DFT results

MgCdSn2O6 (space group R3, rhombohedral) (+1.5% biaxial strain in the (10-10) plane, other dimensions held) was studied in PBEsol+D3, where its conduction-band effective mass equals 0.21 m₀.